First-principles data

According to DFT-r2SCAN, hexagonal SrHgO2 (P63/mmc) has a ρ of 6.72 g/cm^3 and an E_coh per atom of 3.77 eV atom⁻¹.
At the r2SCAN+U+rVV10 level, Fe2TiI6 (C2/m) shows a ρ of 5.14 g/cm^3 and an energy above the lowest-energy combination of other phases of 3 meV/atom.
In experiments on Cs2Te (Pnma), the density is 4.3 g/cm³ (pycnometric). At the r2SCAN+rVV10 level, cubic Cs2Te (caesium telluride) (Fm-3m) shows a ρ of 3.76 g/cm^3 and an E_coh per atom of 2.59 eV atom⁻¹.
At the DFT-r2SCAN level, trigonal Li2TiN2 (P-3m1) shows a ρ of 3.41 g/cm^3 and an E_coh per atom of 4.71 eV atom⁻¹.
According to r2SCAN+rVV10, tetragonal Zr2O3Te (P4/nmm) has a ρ of 6.46 g/cm^3, an energy above the lowest-energy combination of other phases of 35 meV/atom and an E_coh per atom of 6.92 eV atom⁻¹.
According to DFT-r2SCAN, Eu2ZnSi3 (P6/mmm) has a ρ of 5.88 g/cm^3, an energy above the lowest-energy combination of other phases of -32 meV/atom, an E_coh per atom of 3.91 eV atom⁻¹ and a DOS at E_F of 0.54 per eV per atom.
At the DFT-PBE level, NaZn4Bi3 (R-3m) shows a ρ of 6.86 g/cm^3, an energy above the lowest-energy combination of other phases of 103 meV/atom, an E_coh per atom of 1.62 eV atom⁻¹ and a DOS at E_F of 0.19 per eV per atom.
According to r2SCAN+rVV10, Ac2HfN2Se2 (I4/mmm) has a ρ of 9.16 g/cm^3 and an E_coh per atom of 6.33 eV atom⁻¹.
At the DFT-r2SCAN level, LiCaBO3 (P-1) shows a ρ of 2.65 g/cm^3, an energy above the lowest-energy combination of other phases of 16 meV/atom and an E_coh per atom of 5.92 eV atom⁻¹.
When TaN (P-62m) is measured, the density is 14.1 g/cm³ (hexagonal, directly measured, not X-ray density) and the cohesive energy is 7.8 eV per atom (hexagonal, atomization enthalpy at 298 K, thermochemical cycle). At the DFT-PBE level, ε-tantalum mononitride (P-62m) shows a ρ of 14.05 g/cm^3, an energy above the lowest-energy combination of other phases of -90 meV/atom, an E_coh per atom of 7.87 eV atom⁻¹ and a DOS at E_F of 0.09 per eV per atom.
At the DFT-r2SCAN level, orthorhombic LuFe4Si2 (Cmmm) shows a ρ of 7.59 g/cm^3, an energy above the lowest-energy combination of other phases of 112 meV/atom, an E_coh per atom of 4.91 eV atom⁻¹ and a DOS at E_F of 0.80 per eV per atom.
According to DFT-r2SCAN, tetragonal Hf3Nb2Os4Pd (P4/mmm) has a ρ of 15.66 g/cm^3, an energy above the lowest-energy combination of other phases of 115 meV/atom, an E_coh per atom of 7.37 eV atom⁻¹ and a DOS at E_F of 0.49 per eV per atom.
According to r2SCAN+rVV10, ZrI2Cl (Pmm2) has a ρ of 4.46 g/cm^3, an energy above the lowest-energy combination of other phases of 19 meV/atom and an E_coh per atom of 3.98 eV atom⁻¹.
At the r2SCAN+U level, tetragonal CoFeReO6 (P42nm) shows a ρ of 6.85 g/cm^3.
At the DFT-r2SCAN level, monoclinic LiSbO3 (lithium antimonate) (C2/c) shows a ρ of 5.07 g/cm^3, an energy above the lowest-energy combination of other phases of 16 meV/atom and an E_coh per atom of 4.37 eV atom⁻¹.
At the DFT-r2SCAN level, rhombohedral Li5SbS4 (R-3m) shows a ρ of 2.64 g/cm^3, an energy above the lowest-energy combination of other phases of 48 meV/atom and an E_coh per atom of 3.40 eV atom⁻¹.
In experiments on SrH2 (Pnma), the density is 3.27 g/cm³ (distorted PbCl2 type) and the cohesive energy is 2.69 eV per atom. At the DFT-r2SCAN level, cotunnite-type SrH2 (Pnma) shows a ρ of 3.34 g/cm^3 and an E_coh per atom of 2.82 eV atom⁻¹.
According to DFT-PBE, trigonal Sc3Ni4Sb3 (P3m1) has a ρ of 6.90 g/cm^3, an E_coh per atom of 4.68 eV atom⁻¹ and a DOS at E_F of 0.26 per eV per atom.
At the DFT-r2SCAN level, orthorhombic Mg2SiSe4 (Pna21) shows a ρ of 3.54 g/cm^3, an energy above the lowest-energy combination of other phases of 65 meV/atom and an E_coh per atom of 3.62 eV atom⁻¹.
According to DFT-PBE, tetragonal PrFe4B4 (P42/n) has a ρ of 7.09 g/cm^3, an energy above the lowest-energy combination of other phases of -47 meV/atom and a DOS at E_F of 0.76 per eV per atom.
At the DFT-PBE level, Heusler Au2ZrIn (Fm-3m) shows a ρ of 12.56 g/cm^3, an energy above the lowest-energy combination of other phases of 19 meV/atom, an E_coh per atom of 4.12 eV atom⁻¹ and a DOS at E_F of 0.34 per eV per atom.
At the DFT-PBEsol level, monoclinic Ge9As2Te9 (Cm) shows a ρ of 6.33 g/cm^3.
According to r2SCAN+U, orthorhombic BaPr2NiO5 (Immm) has a ρ of 6.78 g/cm^3 and an energy above the lowest-energy combination of other phases of -20 meV/atom.
At the DFT-r2SCAN level, YScAl4 (F-43m) shows a ρ of 3.50 g/cm^3, an energy above the lowest-energy combination of other phases of 12 meV/atom and a DOS at E_F of 0.57 per eV per atom.